Computed values

beta1-PdZn by r2SCAN+rVV10 → magnetic moment 0.00 μ_B/atom
Cs2Sb3Te6 (131) surface in C2/m by r2SCAN+rVV10 → E_vac − EF 4.28 eV
CaNd5Mg3 (11-21) surface in P6_3/mcm by r2SCAN → surface energy per unit area 0.84 J/m2
CdZn4Te4S in Imm2, B interstitial defect by r2SCAN+rVV10 → binding energy of a single interstitial B atom -3.48 eV, change in cell volume induced by one extra boron atom 20.9 Å3, total magnetic moment of the cell with one extra B atom relative to the pristine cell 1 μB
LaPd2GaSi in P4/nmm, (103) surface by r2SCAN → surface energy per unit area 1.23 J/m2
KCo(C2H8N2)(CO3)2·H2O (001) surface in P2/c, no spin by r2SCAN+U+rVV10 → surface energy per unit area 0.31 J/m2
Cu2SnSe2S in Cmc2_1, neutral missing Cu atom by r2SCAN → total magnetic moment change ΔM upon vacancy formation 0.00 μB
GaGeO3 in P-31m by HSEsol → magnetic moment 0.00 μ_B/atom